{"compound": "NbRhCo2Ni2", "space_group": "Imm2", "method": "DFT-LDA", "remark": "doubtful", "mixing energy relative to NbRhNi4 and NbRhCo4 in the F-43m structure [meV atom⁻¹]": 19.02}